With r2SCAN, we obtain for Ni9ZnAs2 (I4/mmm, no. 139) (remark: the magnetic order is undecided) a magnetic moment of 0.00 μB/atom.
With PBE, we obtain for EuIr2B2 (Fddd, no. 70) a magnetic moment of 1.37 μB/atom.
With r²SCAN+rVV10, we obtain for KBiSe2 (R-3m) a magnetic moment of 0.00 μB/atom.
Calculations on Ag3Au2Ga5O10 (R3m) with r2SCAN yield a magnetic moment of 0.00 μB/atom.